First-principles data

GGA-PBEsol run on NaInGeS4 (I-4) finished: Voigt–Reuss–Hill shear modulus = 7.43 GPa, modulus of elasticity (Hill average) = 20.01 GPa, elastic stiffness c11 = 38.27 GPa, elastic stiffness c12 = 14.01 GPa, elastic stiffness c13 = 17.50 GPa
r²SCAN run on AuInSe2 (R-3m) finished: Voigt–Reuss–Hill shear modulus = 9.82 GPa, modulus of elasticity (Hill average) = 27.82 GPa, elastic stiffness c11 = 63.31 GPa, elastic stiffness c12 = 30.32 GPa, elastic stiffness c13 = 44.36 GPa